tetragonal BaNi2P4, neutral V_Ba, 28-atom cell / PBE / average DOS within approximately ±0.4 eV of the Fermi level 0.431 states/eV per atom